## Co3GeSe5 (space group P2/m)
r2SCAN results
saturation magnetization: 0.085 T
spin polarization at EF: 83 %

## CaO12S3Zr (space group R3c, #161)
r2SCAN results
computed minimum direct band gap: 4.72 eV

## Hg2MgSSe2 (space group Cmc2_1, #36)
r²SCAN+rVV10 shifted to the HSE06 gap results
computed absorption edge offset above Eg: 0.06 eV
photon energy at which the direct absorption coefficient reaches 10 μm⁻¹: 2.59 eV
α at 589 nm (direct transitions only): 7.1 per μm
ideal solar conversion efficiency of a 0.5 micron thick PV cell without phonon-assisted absorption: 31.2 %

## C4SbZr6 (space group Cmcm, #63)
r2SCAN results
density of states at the Fermi energy including spin-orbit interaction: 0.19 per eV per atom

## AgHg2InS4 (space group Cm)
r²SCAN+rVV10 results
Pugh's ratio B/G: 4.30
longitudinal sound velocity vL: 3.41 km/s
transverse speed of sound: 1.44 km/s
average speed of sound: 1.63 km/s
Debye temperature: 166 K
minimum lattice thermal conductivity: 0.41 W/mK

## Y3ZnAl3Ge2 (space group P-62m)
r2SCAN results
interband ε2 at 0.5 eV: 26
interband ε2 at 0.75 eV: 18
interband ε2 at 1 eV: 27
interband ε2 at 1.25 eV: 26
interband ε2 at 1.5 eV: 32
interband ε2 at 2 eV: 27

## Ga2LaMgPt2 (space group P-3m1, #164)
r2SCAN results
computed electronic band gap: 0.00 eV

## LaRhZn3 (space group P2_1/m, #11)
r2SCAN results
average atomic basin volume of lanthanum from Bader analysis: 21.1 Å^3
average atomic basin volume of rhodium from Bader analysis: 21.3 Å^3
average atomic basin volume of zinc from Bader analysis: 16.2 Å^3

## AgRu5Sc6 (space group Immm, #71)
r2SCAN results
atomic volume: 16.7 Å^3/atom

## MoNa4O5 (space group I4, #79)
HSE06 results
computed minimum direct band gap: 4.41 eV
computed SOC-corrected band gap: 4.38 eV

## C6H10CoN2O8 (space group C2/c)
r²SCAN+U+rVV10 results
number of 2p electrons per carbon atom in filled states: 2.1
DOS-weighted average of E − E_VBM over occupied C 2p states: -5.62 eV
number of 2p electrons per oxygen atom in filled states: 4.9
DOS-weighted average of E − E_VBM over occupied O 2p states: -3.89 eV

## CaSe2Te2Y2 (space group P2/m, #10)
r²SCAN+rVV10 results
electron effective mass mn* (density of states): 0.76 m_0
electron effective density of states (Nc) at room temperature: 1.7e+19 cm⁻³
ΔE to next CB: 0.39 eV
hole effective mass: 0.65 m_0
m*_DOS,h: 1.3 m_0
effective density of states for holes at room temperature: 3.9e+19 cm⁻³

## AgScSe2 (space group P212121)
r2SCAN results
atomic volume: 22.3 Å^3/atom

## Th2IrI2 (space group C2/m)
r²SCAN+rVV10 results
number of 6d electrons per thorium atom in filled states: 2.6
centroid of the occupied Th 6d PDOS (EF = 0): -2.99 eV
number of 5f electrons per thorium atom in filled states: 0.5
centroid of the occupied Th 5f PDOS (EF = 0): -2.63 eV
number of 5d electrons per iridium atom in filled states: 7.8
centroid of the occupied Ir 5d PDOS (EF = 0): -3.38 eV

## Ga2PtSr (space group Cmcm, #63)
r2SCAN results
number of 5d electrons per platinum atom in filled states: 9.0
centroid of the occupied Pt 5d PDOS (EF = 0): -3.70 eV
number of 4s electrons per gallium atom in filled states: 1.3
centroid of the occupied Ga 4s PDOS (EF = 0): -6.31 eV
number of 4p electrons per gallium atom in filled states: 2.3
centroid of the occupied Ga 4p PDOS (EF = 0): -2.93 eV

## O6SnWZn (space group P-31c, #163)
r2SCAN results
distance to the convex hull: 110 meV atom⁻¹
cohesive energy Ec: 5.25 eV atom⁻¹
ρ_calc: 7.67 g/cm3
spin-orbit-corrected formation energy per atom: -1.932 eV atom⁻¹

## CaHfO7Ti2 (space group P-1, #2)
r2SCAN results
E_coh (SOC): 6.91 eV atom⁻¹

## Sc5PS4 (space group Immm)
r2SCAN results
λ_dip (reflectance): 500 nm
dip reflectivity R_dip: 11 %

## Cs2GaI6Y (space group Fm-3m, #225)
r²SCAN+rVV10 results
electron effective mass mn* (density of states): 2.4 m_0
electron effective density of states (Nc) at room temperature: 9.2e+19 cm⁻³
ΔE to next CB: 0.00 eV
hole effective mass: 0.59 m_0
m*_DOS,h: 1.4 m_0
effective density of states for holes at room temperature: 4e+19 cm⁻³

## NpS3Sc (space group Cmcm, #63)
r2SCAN results
computed electronic band gap: 0.00 eV

## La3MgSr3Te8 (space group R-3m, #166)
r²SCAN+rVV10 results
volume-normalized absorption cross section of a small nanosphere in water (400–700 nm): 3.0 μm²/μm³
volume-normalized absorption cross section of a small nanosphere in water (700–1350 nm): 2.0 μm²/μm³

## AsC3Ti4 (space group P6_3/mmc, #194)
r2SCAN results
average net Bader charge per Ti atom: 1.70 e
average net Bader charge per C atom: -1.89 e
average net Bader charge per As atom: -1.12 e

## Fe2OTe3Zn2 (space group P-4m2, #115)
r²SCAN shifted to the HSE06 gap results
no(589 nm): 3.35
refractive index nc at 589 nm: 3.66

## V6Mn5Ir (space group Immm)
r2SCAN results
intraband plasma frequency: 3.93 eV
Fermi velocity vF (rms): 4.02 ×10⁵ m/s
ρ0λ product: 14.2 ×10⁻¹⁶ Ω m²
lowest Drude plasma frequency: 3.82 eV
highest plasma frequency ωp in any direction: 4.10 eV
resistivity–mean free path product along the best axis: 12.3 ×10⁻¹⁶ Ω m²